According to DFT-LDA, a parallel bilayer of H-MoTe2 sliding from AbA BcB to AbA CaC stacking (under a vertical pressure of 0.5 GPa, sites lettered from the bottom, anions in capitals) (remark: not checked against measurements) has a shear domain wall energy (Frenkel-Kontorova model) of 1.156 eV/nm, a Frenkel-Kontorova tensile soliton energy of 1.839 eV/nm and a domain wall (DW) width (tensile type, Frenkel-Kontorova estimate) of 4.41 nm.
According to r2SCAN ΔSCF, an O atom (of a hydroxyl; neighbours Zn at 1.97 Å (which has 5 O), Zn at 2.03 Å (5 O), Zn at 2.10 Å (5 O); H at 0.969 Å; 0.97 Å from the defect) at interstitial H (charge +1; as a hydroxyl; nearest metals Zn at 2.4 Å, Zn at 2.5 Å, Zn at 2.6 Å, Zn at 2.6 Å and Zn at 2.7 Å) in amorphous InZnO_x (In/Zn = 1/5) (remark: a learned potential made the glass; includes a lasting rearrangement of the glass; without the cell's charged background, about 0.2 eV higher per unit of positive charge) has an oxygen 1s core-level binding energy minus its mean value in the film without defects of 1.30 eV.
According to RPBE//rev-vdW-DF2, the reaction Mo((CH3)3CN)2(N(CH3)2)2* → Mo((CH3)3CN)2(N(CH3)2)* + N(CH3)2* on Si-terminated tetragonal MoSi2(112) (remark: this method puts whole depositions too far uphill) has a reaction energy relative to isolated adsorbed species, without coadsorbate interactions of -1.81 eV.
According to DD-r2SCAN + one-dimensional multiphonon theory with HSE06 coupling, sulfur on the oxygen site in monoclinic HfO2 (on the O site with 3 Hf neighbours at a mean 2.08 Å, net spin 1 μB at charge +3 and 0 μB at charge +2) (remark: it has rearranged away from the named sites; one charge is never the lowest (negative U); the host also self-traps holes; from an extrapolated curve; the repulsion is overstated; such values missed their lab check badly, and real capture can be far faster) has a hole-capture cross section of the +2 charge state at room temperature, direct multiphonon process of 1.6e-22 cm².
At the transition-state theory on RPBE with rev-vdW-DF2's prefactor level, an isolated Sn atom adsorbed on the bare Ta termination of θ-TaN(0001) (remark: the same calculation in r2SCAN+rVV10 missed its lab check on barriers) shows a single-path hopping rate in the most favorable direction at 25 °C of 4.5e+09 s⁻¹, a single-path hopping rate in the most favorable direction at 100 °C of 1.5e+10 s⁻¹ and a single-path hopping rate in the most favorable direction at 250 °C of 5.9e+10 s⁻¹.
At the r2SCAN+rVV10//rev-vdW-DF2 level, TaCl_ads + H_ads -> Ta_ads + HCl_ads on Al3Ta(110) (Al-terminated) (remark: this method puts whole depositions too far uphill) shows a reaction energy relative to isolated adsorbed species, without coadsorbate interactions of 2.36 eV.
According to HSE06 on r2SCAN geometries, an O atom (bonded to 1 In and 3 Zn; 3.80 Å from the defect) at an O vacancy (charge 0; the missing O was bonded to 3 In and 1 Ga; nearest metals In at 1.8 Å, In at 2.0 Å, In at 2.2 Å, Ga at 2.4 Å and Ga at 3.3 Å) in amorphous InGaZnO4 (remark: such values missed their lab check; a learned potential made the glass; the sign means little, as η is near 1) has an electric quadrupole coupling constant C_Q of the O-17 nucleus of -1.43 MHz.
At the harmonic transition-state theory on optB88-vdW//rev-vdW-DF2 level, the reaction cyclo[C(CHCH3)CHCHCHCHCH]* + O* → cyclo[C(CHCH2)CHCHCHCHCH]* + OH* on Ru(10-11) (remark: the same calculation in rev-vdW-DF2 missed its lab check on barriers) shows a log10 of the forward rate coefficient in s⁻¹ per surface site at 200 °C, for unit coverages of the reactants of 0.0, a log10 of the forward rate coefficient in s⁻¹ per surface site at 300 °C, for unit coverages of the reactants of 2.2, a log10 of the forward rate coefficient in s⁻¹ per surface site at 400 °C, for unit coverages of the reactants of 3.8 and a log10 of the reverse rate constant in s⁻¹ at 300 °C, per site at unit coverages of 3.4.
According to LC-ωPBE-D3(BJ)/SMD//B3LYP-D4, acidic Y–O hydrolysis (cluster: Y(OH)F(H2O)-OY(OH)2(H2O), model for: Y2O3, etchant: aq. H3O⁺) (3 further explicit waters, etchant at 1 mol/L, hydrolysis) (remark: this method missed its lab check; includes the metal's uptake of water; the metal may hold too few waters; forms with a further bridge, which can be much lower, were left out) has a Gibbs free energy of the reactant complex relative to the separated reactants at 25 °C of -108.9 kJ mol⁻¹, a free energy barrier to Y–O bond breaking measured from the isolated reactants at 25 °C of -63.1 kJ mol⁻¹ and a ΔG of the product complex vs. separated reactants (25 °C) of -78.5 kJ mol⁻¹.
According to r2SCAN+rVV10, the band of the symmetric N-H stretch of NH2 bonded to Si (the higher in wavenumber of 2 such; one mode per cell) at the reacting site after the step N-H* + MoO2Cl2 → N-MoO2Cl* + HCl on Si(100)-2×1 saturated with one NH2 and one H per dimer (NH2 groups aligned on one side of the row) (1.2 nm² cell) (remark: the product may have lower forms) has a harmonic frequency of 3496 1/cm, an anharmonic vibrational frequency in the Morse approximation of 3337 1/cm and a harmonic wavenumber ν̃ of the deuterated analogue (D instead of H) of 2526 1/cm.
According to ωB97M-V//ωB97X-D3(BJ), the gas-phase dissociation HfCl2(OH)2⁺ → HfCl2(OH) + OH⁺ (remark: not checked against measurements) has a 0 K dissociation energy of 8.04 eV.
According to DD-PBE0 on HSE06 geometries, a hydrogen interstitial defect in hexagonal BN (at the measured lattice, charge 0, spin 1/2, about C3v symmetry, nucleus: N with 3 B at 1.44 to 1.48 Å, 2.13 Å from the atom with the most spin, mean of 3 alike) (remark: this charge is never the stable one) has an isotropic part of the nitrogen-14 hyperfine tensor of 13.3 MHz, a ¹⁴N anisotropic hyperfine constant b (A∥ = a + 2b) of 6.33 MHz, a ¹⁴N quadrupole coupling constant e²qQ/h of 0.56 MHz and a net spin within the atom's Voronoi cell of 0.113 electrons.
According to HSE06 on r2SCAN geometries, an In atom (neighbours O at 2.04, 2.04, 2.08 and 2.08 Å; nearest metal Zn at 3.22 Å; 2.37 Å from the defect) at an O vacancy (charge +2; the missing O was bonded to 4 In; nearest metals In at 2.2 Å, In at 2.4 Å, In at 2.4 Å, In at 2.4 Å and Zn at 3.6 Å) in amorphous In-Ga-Zn-O (In:Ga:Zn = 5:1:3) (remark: such values missed their lab check, which had only other elements; a learned potential made the glass) has a C_Q (e²qQ/h) of ¹¹⁵In of 245 MHz and a quadrupole asymmetry parameter η of 0.58.
At the PBE0-D3(BJ)/SMD//B3LYP-D4 with no outer waters and a literature proton hydration energy level, the dissociation of [NbOCl(OH)3(H2O)]⁻ into [NbOCl(OH)4]²⁻ and H⁺ in water (remark: the same calculation in ωB97M-V/SMD missed its lab check; the method's mean absolute error on like measurements is 4.1 log units) shows a −log₁₀ Ka (T = 25 °C) of 11.2.
According to HSE06-D3(BJ)//r2SCAN+rVV10, the reaction SnH3* + H* → SnH2* + H2(g) (elimination from an adsorbed fragment; the group's H leaves with the other site's H) at the two atoms of one dimer (Ge-SnH3 and Ge-H) on otherwise H-passivated Si(001)-(2 × 1) surface (2.36 nm² cell) (remark: not checked against measurements) has a reaction energy (to the separated products, at the best site found) of 0.94 eV.
At the r2SCAN on HSE06 geometries level, a nitrogen interstitial defect complexed with fluorine on the carbon site in 4H-CSi (P63mc, no. 186) (4H polytype, charge +1, spin 1/2, on the hexagonal site of C, about Cs symmetry, nucleus: C with 4 Si at 1.85 to 1.89 Å, 2.64 Å from the atom with the most spin, mean of 2 alike) (remark: a lower, rearranged state exists) shows a net spin within the atom's Voronoi cell of 0.018 electrons.